Computed values

compound	space group	system	method	remark	result
SiC	P63mc	In on Si's site at the C core of the Frank partial of vacancy type, 4H polytype, Burgers vector 1/4[0001], line along ⟨11-20⟩, fault plane (0001), lowest core structure found, one defect per 12.3 Å of line	HSE06 on r2SCAN geometries	the same calculation in r2SCAN missed its lab check in Si	binding energy to the dislocation (positive if they attract, Fermi level 0.74 eV above the valence band) 2.91 eV; binding energy to the dislocation (positive if they attract, Fermi level 2.27 eV above the valence band) 1.76 eV
Si	Fd-3m, cubic	Lomer edge dislocation with an Be interstitial, Burgers vector 1/2⟨110⟩, line along ⟨110⟩, glide plane (001), core structure: 5/7 ring, one defect per 15.4 Å of line	r²SCAN	this method missed its lab check; may be much too strong, as the cell's other dislocations add to the shear; the clean core has a lower form, which was corrected for; the crystal between the cell's cores is strongly sheared	binding energy to the dislocation (positive if they attract, Fermi level 0.21 eV above the valence band) 0.71 eV; binding energy to the dislocation (positive if they attract, Fermi level 0.54 eV above the valence band) 1.04 eV
gallium arsenide (GaAs)	F-43m, cubic	interstitial nickel at the 90° Shockley partial with an gallium core, Burgers vector 1/6⟨112⟩, line along ⟨110⟩, glide plane (111), core structure: glide set, with the double-period reconstruction, one defect per 16.0 Å of line	r²SCAN	this method missed its lab check in Si	binding energy to the dislocation (positive if they attract, charge 0) 0.63 eV